Calculated properties

Task: estimate the DFT (PBEsol) result for the ZrNiGe(100) surface [P4/nmm, tetragonal] (t_film = 13.3 Å).
Answer: calculated energy gap 0.00 eV

Task: estimate the DFT (PBEsol) result for the CuHfP2(100) surface [P4/nmm, tetragonal] (t_film = 10.6 Å).
Answer: calculated energy gap 0.00 eV

Task: estimate the HSE06 hybrid DFT result for AuAlS2 [C2/c, monoclinic].
Answer: calculated energy gap 1.52 eV

Q: What does HISS give for HfSnO4 [P2/c]?
A: The calculated energy gap is 6.34 eV.

Q: What does HSE06+D3 give for an ultrathin sheet of Hf2TiS4Se2 [C2/m, monoclinic] (1-layer slab)?
A: The calculated energy gap is 1.09 eV.

Q: What does HISS give for the Sr2MgZnBi4(100) surface [I-4m2, tetragonal] (t_film = 11.4 Å)?
A: The calculated energy gap is 0.00 eV.

Q: What does DFT (PBEsol) give for the SrIn5(10-10) surface [P6/mmm, hexagonal] (t_film = 13.4 Å)?
A: The calculated energy gap is 0.00 eV.

Task: estimate the DFT-LDA result for tiemannite (mercury(II) selenide).
Answer: calculated energy gap 0.00 eV
When it is measured, the band gap is 0.0 eV (zero-gap material).

Task: estimate the r2SCANh result for PdGeSe3 [C2/m].
Answer: calculated energy gap 1.54 eV

Q: What does HSE12s give for the CsAu2P(010) surface [Cmcm, orthorhombic] (t_film = 21.6 Å)?
A: The calculated energy gap is 1.58 eV.

Task: estimate the HSE06 hybrid DFT result for the Pd3In(311) surface [Pm-3m, cubic] (t_film = 3.6 Å).
Answer: calculated energy gap 0.00 eV

Q: What does BEEF-vdW give for the La2AuGe(110) surface [P4/mmm, tetragonal] (t_film = 5.1 Å)?
A: The calculated energy gap is 0.00 eV.